Calculated properties

r²SCAN+rVV10 predicts that FeIr$_4$Mg$_3$ (space group #123) has a density of states N(E) averaged over approximately E$_F$ ± 0.2 eV of 0.600 states/eV per atom, a DOS spin polarization near E$_F$ of 24.22 % and a maximum site-projected spin moment of 3.307 Bohr magnetons.
rSCAN predicts that Cu$_6$SiGe (space group #25) (uniaxial strain ∥ [100]: -3%) has a density of states N(E) averaged over approximately E$_F$ ± 0.2 eV of 0.264 states/eV per atom.
SCAN predicts that Nb$_4$Ru$_5$Al (space group #123) (using the Mo$_4$Ru$_5$Al cell parameters) has a density of states N(E) averaged over approximately E$_F$ ± 0.2 eV of 1.012 states/eV per atom.
r2SCAN predicts that TaCoNiPt (space group #216) has a density of states N(E) averaged over approximately E$_F$ ± 0.2 eV of 0.589 states/eV per atom and a Fermi velocity averaged over the Fermi surface of 3.161 10⁵ m/s.
HSE06 gives MoAlO$_2$ (space group #166) (under 12 GPa) a density of states N(E) averaged over approximately E$_F$ ± 0.2 eV of 0.171 states/eV per atom and a Fermi velocity averaged over the Fermi surface of 9.137 10⁵ m/s.
HSE06 gives Au$_2$GeS$_3$ (space group #44) a density of states N(E) averaged over approximately E$_F$ ± 0.2 eV of 0.094 states/eV per atom.
r2SCAN predicts that Sr$_2$MgIn$_3$ (space group #8) has a density of states N(E) averaged over approximately E$_F$ ± 0.2 eV of 0.368 states/eV per atom.
MS2 gives InBi (space group P63/mmc) a density of states N(E) averaged over approximately E$_F$ ± 0.2 eV of 0.558 states/eV per atom and a Fermi velocity averaged over the Fermi surface of 8.243 10⁵ m/s.
optB88-vdW predicts that Pt$_2$Co$_2$GeSi$_3$ (space group #6) (under +3.6% shear between [001] and [010]) has a density of states N(E) averaged over approximately E$_F$ ± 0.2 eV of 0.247 states/eV per atom, an elastic strain energy of 5.686 meV per atom and a stress in shear of 3.564 GPa.
In experiments on MnS (Fm-3m), the ordered moment is 5 μB (α, for Mn, low temperature, neutron diffraction). LDA predicts that MnS (space group Fm-3m) (remark: not the ground state) has a density of states N(E) averaged over approximately E$_F$ ± 0.2 eV of 0.699 states/eV per atom, a Fermi velocity averaged over the Fermi surface of 5.456 10⁵ m/s, a DOS spin polarization near E$_F$ of -25.88 % and a maximum site-projected spin moment of 3.749 Bohr magnetons.
HSE06 predicts that HfTa$_3$Zr$_4$ (space group #65) has a density of states N(E) averaged over approximately E$_F$ ± 0.2 eV of 1.085 states/eV per atom.
r2SCAN gives Ta$_4$N$_5$ (space group #87) (uniaxial ε_[100] = -4.5%, ε$_⊥$ = 0) a density of states N(E) averaged over approximately E$_F$ ± 0.2 eV of 0.149 states/eV per atom and an axial stress under uniaxial loading (tensile positive) of -32.95 GPa.